First-principles data

[MACE-MPA-0+D3(BJ) (machine-learned potential)] Al4InP2As3 [Imm2]: G_Hill = 35.21 GPa, VRH Young's modulus = 93.02 GPa, ν_VRH = 0.321, theoretical Vickers hardness (Hv, empirical model) = 5.316 GPa, longitudinal wave speed cL in a polycrystal = 5.981 km s⁻¹, aggregate shear-wave velocity VS = 3.070 km s⁻¹
[SevenNet-l3i5 (machine-learned potential)] Ta2CrMn3 [R-3m]: B0 = 210 GPa
[DFT-PBEsol] Ag2Pd5(001) surface [C2/c], 3.6 Å thick film: WF = 4.76 eV
[hybrid DFT (HSE06)] Al4Ni3Pt [I4/mmm], neutral v_Al center, 32 atoms per supercell: DOS within ~0.4 eV of EF = 0.333 states/eV per atom